Simulation summary

Formula	Symmetry	Case	Functional	Remark	e²qQ/h (⁹¹Zr) [MHz]
monoclinic ZrO$_{2}$	No. 14	Nb$_\text{Zr}$-F$_\text{O}$ pair, charge +1, spin 1/2, on the O site with 3 Zr at a mean 2.09 Å, about C1 symmetry, nucleus: Zr with 7 O at 2.05 to 2.31 Å, 3.5 Å from the atom with the most spin	DD-PBE0 on HSE06 geometries	not checked against measurements	-27.6